Compound	Method	Remark	Thermodynamic threshold energy at 0 K [eV]
gas-phase dissociative ionization e⁻ + TaCl4(OSiMe3) → TaCl4⁺ + OSiMe3 + 2 e⁻	B2GP-PLYP-D3(BJ)//ωB97X-D3(BJ)	not checked against measurements	12.21